{"compound": "gas-phase oxidative addition Ru(PhEt) + HI → RuH(PhEt)I", "system": "PhEt: ethylbenzene", "method": "r2SCAN-D4//ωB97X-D3(BJ) (ωB97X-V for some structures)", "remark": "the same calculation in ωB97M-V missed its lab check on activation energies", "activation enthalpy at 298 K (from separated reactants, triplet path) [kJ/mol]": -78.5}
{"compound": "interstitial C atom at the Σ9 (221)[1-10] symmetric tilt boundary of CsCl-structured RuAl", "system": "one solute atom per 0.80 nm²", "method": "RPBE", "remark": "not checked against measurements", "Rice-Wang change in the work of separation per solute atom (negative if embrittling) (solute left where the cleavage finds it) [eV]": -0.62}
{"compound": "bixbyite indium oxide", "space_group": "Ia-3", "system": "O_i–O_i center, charge +1, spin 1/2, about C1 symmetry, nucleus: In with 6 O at 2.08 to 2.23 Å, 3.13 Å from the atom with the most spin", "method": "PBEsol on HSE06 geometries", "quadrupole coupling eQVzz/h of ¹¹⁵In [MHz]": 144, "net spin on the atom (in its Voronoi cell) [electrons]": 0.002}
{"compound": "loss of O⁻ from gaseous SOF3⁻ to give SF3", "method": "ωB97M-V//ωB97X-D3(BJ)", "remark": "not checked against measurements", "dissociation energy at 0 K [eV]": 6.83}
{"compound": "a free-standing (001) film of 12 cation layers cut from polar orthorhombic (Pca21) ZrO2", "system": "polar axis c, with 1 × (OH⁻ added on the positive face and H⁺ added on the negative face) per 27 Å² cell", "method": "r2SCAN+rVV10", "remark": "not checked against measurements; rough, as the bare film leaves this phase", "energy change from the bare film (per pair of charges put on the faces, taking up H2O, negative if favorable) [eV]": -2.065}
{"compound": "a-HfO2 (6.7 OH/nm²)", "system": "HfCl4 adsorbed, 1.19 nm² cell", "method": "r2SCAN+rVV10", "remark": "one patch of a glass that a learned potential made", "change in the cell's dipole moment on adsorption (positive if its positive end points outward) [e Å]": -0.92, "zero-point correction to the adsorption energy [eV]": 0.04, "harmonic entropy of adsorption (250 °C, 1 bar) [J/(mol K)]": -185}
{"compound": "gallium nitride", "system": "Ru_i", "method": "DFT-r2SCAN", "remark": "the spin is unsure; a lower state may be missing", "unpaired electrons (charge +3)": 1, "unpaired electrons (charge +2)": 0.0, "unpaired electrons (charge +1)": 1, "unpaired electrons (charge -1)": 1, "local moment on the Ru atom (charge +3, in its PAW sphere) [μB]": 0.65, "local moment on the Ru atom (charge -1, in its PAW sphere) [μB]": 0.70}
{"compound": "NH2NH* → NH2N* + H* on Ru(0001)", "method": "RPBE//rev-vdW-DF2", "remark": "not checked against measurements", "reaction energy (each species adsorbed separately) [eV]": -0.12}
{"compound": "amorphous InGaZnO4 of low density (4.75 g/cm³)", "system": "O atom (bonded to 2 In, 1 Ga and 1 Zn; 3.72 Å from the defect) at interstitial H (charge +1; as a hydroxyl; nearest metals Zn at 2.4 Å, Ga at 2.5 Å, Ga at 2.6 Å, In at 2.8 Å and In at 3.0 Å)", "method": "DFT-r2SCAN", "remark": "such values missed their lab check; a learned potential made the glass; includes a lasting rearrangement of the glass", "quadrupole coupling C_Q of ¹⁷O [MHz]": -3.07, "field-gradient asymmetry η": 0.66}
{"compound": "ReGa3", "space_group": "P4_2/mnm", "system": "r2SCAN structure", "method": "HSE06 + Boltzmann transport with a constant mean free path", "remark": "the same calculation in r2SCAN missed its lab check", "apparent carrier density from the size of the mean Hall coefficient at 295 K [×10²² cm⁻³]": 1.21, "Hall mobility at 295 K per nm of mean free path [cm²/(V s)]": 1.58}
{"compound": "wurtzite AlN with Sc on 41.7% of the cation sites", "system": "(0001) film at -3% biaxial strain, one quasi-random Al28Sc20N48 cell, single domain", "method": "r2SCAN+rVV10", "remark": "not checked against measurements", "piezoelectric constant d33,f of a clamped film (along its normal) [pm/V]": 6.32}
{"compound": "MoF5* → MoF4* + F* on Mo(321)", "method": "optB88-vdW//rev-vdW-DF2", "remark": "this method puts whole depositions too far uphill", "reaction energy (each species adsorbed separately) [eV]": -1.43}